Sc5Co (space group C2/m), (101) surface; DFT-r2SCAN; work function φ: 3.28 eV